| compound | space group | case | method | result | lab value |
|---|---|---|---|---|---|
| 2H-CuInO2 | - | biaxial ε∥ = -2.4%, (0001) plane | PBE0 | computed band gap Eg 2.5 eV | - |
| Nb2O5 | C2/m, no. 12 | - | PBE0 | computed band gap Eg 4.6 eV | Nb2O5 (phase not stated): band gap 3.4 eV (n-type) |
| AlGaIn2Se6 | - | sheet | DFT-PBEsol | hole effective mass mh* harmonically averaged over directions 0.461 m₀ | - |
| AgAl2Co | P4/mmm, no. 123 | +2% uniaxial deformation along [001] | DFT (r2SCAN) | atomic volume 14 Å^3/atom | - |